Compound	Method	Remark	Change in threshold voltage [V]	Extra thickness [Å]	ΔE per cation vs. crystalline oxide [eV]
amorphous SiO2/HfO2 with a mixed-oxide dipole layer (75% Ag, 25% Sc)	r2SCAN meta-GGA	a learned potential made the glass	-0.824	1.95	0.043